First-principles data

Mg3Pd3Al [R-3m, #166] by DFT (r2SCAN) => CIELAB lightness L* 89, CIELAB a* (+ red, − green) -3, b* (CIELAB color) 26, C* value in CIELAB color space 26
Ag3Au4Al2 [C2/m] by DFT (r2SCAN) => CIELAB lightness L* 88, CIELAB a* (+ red, − green) 0.00, b* (CIELAB color) 9, C* value in CIELAB color space 9
Ni6GaB2 [Immm, #71] by DFT (r2SCAN) => CIELAB lightness L* 82, CIELAB a* (+ red, − green) -2, b* (CIELAB color) 6, C* value in CIELAB color space 7
Ni3Cu [R-3m, #166] by DFT (r2SCAN) => CIELAB lightness L* 86, CIELAB a* (+ red, − green) 0.00, b* (CIELAB color) 2, C* value in CIELAB color space 2
Y4PdS3 [Cmmm, #65] by DFT (r2SCAN) => CIELAB lightness L* 68, CIELAB a* (+ red, − green) 1, b* (CIELAB color) 4, C* value in CIELAB color space 4
BaIrSb2 [R-3m] by r²SCAN+rVV10 => CIELAB lightness L* 68, CIELAB a* (+ red, − green) -4, b* (CIELAB color) 1, C* value in CIELAB color space 4
PrRe2 [P6_3/mmc, #194] by DFT (r2SCAN) => CIELAB lightness L* 83, CIELAB a* (+ red, − green) -1, b* (CIELAB color) 3, C* value in CIELAB color space 4
W3MoTe2Se2S4 [P3m1] by r²SCAN+rVV10 => CIELAB lightness L* 70, CIELAB a* (+ red, − green) 0.00, b* (CIELAB color) -4, C* value in CIELAB color space 4
V2MoPt [P4/mmm, #123] by DFT (r2SCAN) => CIELAB lightness L* 83, CIELAB a* (+ red, − green) 2, b* (CIELAB color) 5, C* value in CIELAB color space 5
NiRh2S4 [Imma, #74] by DFT (r2SCAN) => CIELAB lightness L* 74, CIELAB a* (+ red, − green) 0.00, b* (CIELAB color) 2, C* value in CIELAB color space 2
YPd2Au [P4/mmm] by DFT (r2SCAN) => CIELAB lightness L* 77, CIELAB a* (+ red, − green) 3, b* (CIELAB color) -2, C* value in CIELAB color space 4
Cr3Al [Pm-3n, #223] by DFT (r2SCAN) => CIELAB lightness L* 75, CIELAB a* (+ red, − green) -2, b* (CIELAB color) -1, C* value in CIELAB color space 2
Ba4SrAu4 [C2/m] by DFT (r2SCAN) => CIELAB lightness L* 88, CIELAB a* (+ red, − green) -5, b* (CIELAB color) 2, C* value in CIELAB color space 5
Ca2RhPdN [P4/mmm, #123] by DFT (r2SCAN) => CIELAB lightness L* 82, CIELAB a* (+ red, − green) 1, b* (CIELAB color) 8, C* value in CIELAB color space 8
Pd3Sb2S2 [I213] by DFT (r2SCAN) => CIELAB lightness L* 77, CIELAB a* (+ red, − green) 2, b* (CIELAB color) 3, C* value in CIELAB color space 3
Mg5Rh2AgBi2 [P4/mbm, #127] by DFT (r2SCAN) => CIELAB lightness L* 85, CIELAB a* (+ red, − green) -1, b* (CIELAB color) 3, C* value in CIELAB color space 3
YAu2Bi [Fm-3m, #225] by DFT (r2SCAN) => CIELAB lightness L* 84, CIELAB a* (+ red, − green) -1, b* (CIELAB color) -4, C* value in CIELAB color space 4
LuNi2Ge2 [I4/mmm] by DFT (r2SCAN) => CIELAB lightness L* 69, CIELAB a* (+ red, − green) 4, b* (CIELAB color) -1, C* value in CIELAB color space 4
Ta2BAs [P6_3/mmc, #194] by DFT (r2SCAN) => CIELAB lightness L* 74, CIELAB a* (+ red, − green) 2, b* (CIELAB color) 6, C* value in CIELAB color space 6
Pt3AuAs8 [R-3, #148] by DFT (r2SCAN) => CIELAB lightness L* 78, CIELAB a* (+ red, − green) 0.00, b* (CIELAB color) 0.00, C* value in CIELAB color space 0.00
ZrNiZn4 [Pmma] by DFT (r2SCAN) => CIELAB lightness L* 77, CIELAB a* (+ red, − green) 0.00, b* (CIELAB color) -2, C* value in CIELAB color space 2
Hf2PtZn [P4/mmm, #123] by DFT (r2SCAN) => CIELAB lightness L* 79, CIELAB a* (+ red, − green) 1, b* (CIELAB color) 9, C* value in CIELAB color space 9
BiThTe [P4/nmm, #129] by r²SCAN+rVV10 => CIELAB lightness L* 68, CIELAB a* (+ red, − green) -2, b* (CIELAB color) -7, C* value in CIELAB color space 8
Sr2PdPt4Ge3 [P-4m2] by DFT (r2SCAN) => CIELAB lightness L* 78, CIELAB a* (+ red, − green) -2, b* (CIELAB color) 9, C* value in CIELAB color space 10